According to r²SCAN molecular dynamics, the recoil ejection of Ge from the surface of clean Si0.5Ge0.5(100) with the p(2×2) buckled-dimer reconstruction (kick along the outward normal to the Ge atom, which has 1 Ge-Ge and 2 Ge-Si bonds to the surface and lies 0.01 Å below the highest atom, 1.22 nm² cell at 0 K, one trajectory after a recoil of 7.778 eV) has a height gained by the germanium atom after 13.09 fs of 0.58 Å, a height gained by the germanium atom after 24.03 fs of 1.03 Å, a height gained by the germanium atom after 39.16 fs of 1.56 Å, a height gained by the germanium atom after 57.35 fs of 2.09 Å, a height gained by the germanium atom after 74.98 fs of 2.52 Å and a height gained by the germanium atom after 98.53 fs of 3.01 Å.